crystal	method	remark	valence offset (film less substrate) [eV]	conduction offset (film less substrate) [eV]
ScVO4(101) (I41/amd)/InGaP2(112) (P-4m2) [zincblende (110)] heterointerface	r²SCAN+rVV10 with HSE06 band edges	-	-3.08	-0.72
MoS2(0001) (P63/mmc)/XeF4(10-2) (P21/c) heterointerface	r²SCAN+rVV10 with HSE06 band edges	-	3.91	0.70
KLaS2(10-11) (R-3m)/Sr2Si(001) (Pnma) heterointerface	r²SCAN+rVV10 with HSE06 band edges	-	-2.61	0.04
La2SiO5(10-1) (P21/c)/KF(100) (Fm-3m) heterointerface	r²SCAN+rVV10 with HSE06 band edges	-	2.76	0.61
Sr3BiN(100) (Pm-3m)/TaON(100) (P21/c) heterointerface	r²SCAN+rVV10 with HSE06 band edges	-	1.87	-0.48
P-3m1 La2O3(0001) on R-3m Tl2O(0001)	r²SCAN+rVV10 with HSE06 band edges	-	-1.03	3.29
LiAlSi(110) (F-43m)/Ca3WO6(10-1) (P21/c) heterointerface	r²SCAN+rVV10 with HSE06 band edges	-	4.08	-0.07
ThO2(110) (Fm-3m)/NiFe2O4(100) (Imma) [spinel (110)] heterointerface	r²SCAN+rVV10 with HSE06 band edges	-	-1.17	2.35
XeF4(10-2) (P21/c)/GaN(110) (F-43m) heterointerface	r²SCAN+rVV10 with HSE06 band edges	-	-1.11	0.54
Sb2S3(100) (Pnma)/Cu2ZnSnSe4(100) (I-4) heterointerface	r²SCAN+rVV10 with HSE06 band edges	-	-0.75	0.28
Na2S5(110) (Pnma)/BAs(110) (F-43m) heterointerface	r²SCAN+rVV10 with HSE06 band edges	-	-0.59	0.44
CdSnP2(110) (I-42d)/CdGeAs2(110) (I-42d) heterointerface	HSE06	not checked against measurements	-0.37	0.38
InGaP2(112) (P-4m2) [zincblende (110)]/AlAs(110) (F-43m) heterointerface	r²SCAN+rVV10 with dielectric-dependent hybrid r²SCAN band edges	not checked against measurements	0.27	-0.07
RbTmO2(10-14) (R-3m)/CaMoO4(112) (I41/a) heterointerface	r²SCAN+rVV10 with HSE06 band edges	4f levels left out	1.43	1.73
BN(110) (F-43m)/LaAlO3(110) (Pm-3m) heterointerface	r²SCAN+rVV10 with HSE06 band edges	-	1.62	2.54
Lu2Ti2O7(100) (Fd-3m)/RuGe(100) (P213) heterointerface	r²SCAN+rVV10 with HSE06 band edges	-	-3.64	0.08